r2SCAN+rVV10 run on bare Co(0001), MoO2Cl2 adsorbed on a full inhibitor layer of acetylacetone (enol) (bound by Hacac → C5H7O2* + ½ H2; 2.7 per nm²), less one molecule per cell,, 1.47 nm² cell finished: nearest-neighbour distance from the molecule's Mo to surface Co = 2.37 Å, height of the precursor Mo atom above the topmost heavy atom of the undisturbed layer = -1.0 Å, net charge of the adsorbed molecule by Bader charge analysis = -1.37 e